- orthorhombic AgMg3GaTe5 [No. 21]: r2SCAN+rVV10 heat of formation -0.72 eV per atom
- monoclinic AgV4S8 [No. 8]: DFT (r2SCAN) heat of formation -0.96 eV per atom
- trigonal In3Se3S [No. 164]: r2SCAN+rVV10 heat of formation -0.68 eV per atom
- orthorhombic CsNd2CuSe3S [No. 63]: hybrid DFT (HSE06) heat of formation -1.73 eV per atom
- monoclinic Mn2Co2GaAl3 [No. 12]: DFT (r2SCAN) heat of formation -0.33 eV per atom
- orthorhombic SrZnTe2 [No. 62]: r2SCAN+rVV10 heat of formation -1.18 eV per atom
- La2Bi4Sn6O21 [I-42d]: DFT (r2SCAN) heat of formation -2.02 eV per atom
- triclinic Bi12AuTa3O28 [No. 1]: hybrid DFT (HSE06) heat of formation -1.47 eV per atom